Simulation summary

Na2BaSrB2O6 in Cm (+2% biaxial strain in the (100) plane) was studied in DFT (PBEsol), where its average electron effective mass equals 0.50 m0.
Within AM05, Ag₂PbSiO₄ in I4̄, no. 82 is found to have a calculated Eg of 1.56 eV.
Within MACE-MPA-0 (machine-learned potential), Sr3Ag2Zn2Sb4 in P-3m1 is found to have a stiffness matrix element C44 of 20.65 GPa, a ν_VRH of 0.267, a longitudinal sound velocity vl (polycrystalline) of 3.394 km/s, a polycrystalline transverse sound velocity of 1.914 km/s and a ΘD (elastic) of 207.9 K.
Y2CoNi4Si3 in P-4m2 (at 2 GPa) was studied in DFT-LDA, where its calculated Eg equals 0.00 eV.